Task: estimate the HSE06 result for Ti4N4SO (Cm) (remark: doubtful: it includes the strain energy of another functional's geometry).
Answer: formation energy referenced to the Cmc21 phases of Ti2N2O and Ti2N2S 3.686 meV per atom